Computed values

ωB97X-D3(BJ) gives the gas-phase oxidative addition of SiH2Cl2 to RhH(CO)3 to form RhH2(SiHCl2)(CO)3 a product Si-H distance for the bond that was broken of 2.39 Å, a product Mayer bond order for the broken silicon–hydrogen bond of 0.11, a r(Rh–Si) for the bond formed in the product of 2.32 Å, a Mayer bond order between the newly bonded Rh and Si atoms in the product of 0.87, a r(Rh–H) for the bond formed in the product of 1.58 Å and a Mayer bond order between the newly bonded Rh and H atoms in the product of 0.79.

r2SCAN+rVV10 predicts that RuO4 adsorbed on a full inhibitor layer of acetylacetone (enol) (bound by Hacac → C5H7O2* + ½ H2; 2.5 per nm²), less one molecule per cell, on clean Ru(0001) surface (1.57 nm² surface unit cell) has a d_min(O_molecule–Ru_surface) of 1.92 Å, a height of the precursor Ru atom above the topmost heavy atom of the undisturbed layer of -0.1 Å and a sum of the Bader net atomic charges over the adsorbed molecule of -1.86 e.

RPBE ΔSCF on r2SCAN+rVV10 geometries predicts that a C atom (bonded to 3 H and Ga, and to Mo of the surface; one of 3 alike) of intact adsorbed GaMe3 on clean Mo(110) surface (coverage 0.89 × 10¹⁴ cm⁻²) (remark: not checked against measurements; at best metastable, as a reacted form is lower) has a C 1s core-level shift relative to C bonded to 3 H and Ga in gas-phase GaMe3, with the work function of the adsorbate-free surface added of -1.50 eV.

B3LYP-D4/C-PCM gives the fifth transition state in the aqueous cleavage of the Si-N bond of Si(NH2)F2-NHSiH3 (a cluster model of silicon nitride) by F⁻ (3 further explicit waters, etchant at 1 mol/L, associative path; at this point: H transfer) a length of the Si–N bond to the leaving group of 1.899 Å and a magnitude of the imaginary frequency ν‡ of 866 1/cm.

r2SCAN+rVV10 predicts that the polar Pca2₁ phase of ZrO2 with 3.12 cat.% Ca and 6.25 cat.% Ta (fully relaxed, one Zr29Ta2CaO64 special quasirandom structure (SQS), single-domain, x_1 along the long axis and x_3 along P, with P referenced to fluorite) (remark: not checked against measurements) has a piezoelectric stress coefficient e33 of -1.62 C/m², a piezoelectric stress coefficient e31 of -1.75 C/m², a piezoelectric stress coefficient e32 of -1.85 C/m², a piezoelectric stress coefficient e15 of -0.24 C/m² and a piezoelectric stress coefficient e24 of 0.76 C/m².

r2SCAN-D4//ωB97X-D3(BJ) predicts that Ga(C2H5)3 + SiH4 → Ga(C2H5)2(SiH3) + C2H6 (silylation, gas phase) (remark: not checked against measurements) has a molar reaction enthalpy Δ_rH at T = 298 K of -37.6 kJ mol⁻¹.

harmonic transition-state theory on r2SCAN+rVV10//rev-vdW-DF2 gives CH3N_ads → CH2N_ads + H_ads on aluminum-terminated theta-phase CuAl2(001) (remark: the same calculation in rev-vdW-DF2 missed its lab check on barriers) a log10(k_1/s⁻¹), forward step, T = 200 °C of -1.0, a log10(k_1/s⁻¹), forward step, T = 300 °C of 1.4, a log10(k_1/s⁻¹), forward step, T = 400 °C of 3.1 and a log10 k_b (s⁻¹ per site, unit coverages) at 300 °C of 8.3.

PBE0-D3(BJ) gives the gas-phase reaction Ni(CH2CHCH2)Cp → NiHCp + CH2CCH2 (remark: a bond opens before this saddle, over an unknown barrier) a ν_imag of the transition state (magnitude) of 458 1/cm, a d_TS(C-H), breaking bond of 1.738 Å, a d_TS(Ni-C), breaking bond of 2.992 Å and a Ni-H bond length in the transition state (forming bond) of 1.436 Å.